DFT results

monoclinic NaAgGeS3 (No. 9); Meep, on r2SCAN with the gap of HSE06; polarization extinction ratio (PER) of the wire grid at 193 nm 43.7 dB; WGP transmission T (λ = 193 nm) 27 %
monoclinic MnTi2O5 (No. 9); Meep, on r2SCAN+U with the gap of HSE06; polarization extinction ratio (PER) of the wire grid at 193 nm 49.2 dB; WGP transmission T (λ = 193 nm) 28 %
monoclinic K8Ba4Y4Se11SI3Br (No. 6); Meep, on r2SCAN with the gap of HSE06; polarization extinction ratio (PER) of the wire grid at 193 nm 51.2 dB; WGP transmission T (λ = 193 nm) 27 %
hexagonal Ta4C3P (No. 194); Meep, on r2SCAN+rVV10; polarization extinction ratio (PER) of the wire grid at 193 nm 26.4 dB; WGP transmission T (λ = 193 nm) 29 %
tetragonal Y2Pd2O5 (No. 84), gap: HSE06, wavelength: 193, period: 100, width: 30, height: 150; an index that was given by hand (remark: with an index that was given by hand); polarization extinction ratio (PER) of the wire grid at 193 nm 56.4 dB; WGP transmission T (λ = 193 nm) 27 %; thin-film refractive index (n) at λ = 193 nm 2.22; extinction coefficient k of the film at 193 nm 1.18
Al3Ti4Ta2NbO20 (C2/m); Meep, on r2SCAN with the gap of HSE06; polarization extinction ratio (PER) of the wire grid at 193 nm 34.3 dB; WGP transmission T (λ = 193 nm) 26 %
rhombohedral PbHfO3 (lead hafnate) (No. 161); Meep, on r2SCAN with the gap of HSE06; polarization extinction ratio (PER) of the wire grid at 193 nm 34.2 dB; WGP transmission T (λ = 193 nm) 18 %
rhombohedral ordered Bi2Te1.5S1.5 (No. 160); Meep, on r2SCAN with the gap of HSE06; polarization extinction ratio (PER) of the wire grid at 193 nm 5.8 dB; WGP transmission T (λ = 193 nm) 20 %